| Formula | Space group | Theory | Volume [Å³ per atom] |
|---|---|---|---|
| InSc2C | R-3m, rhombohedral | DFT (r2SCAN) | 18.5 |
| Pd7Ca3B2 | R-3m, rhombohedral | DFT (r2SCAN) | 16.6 |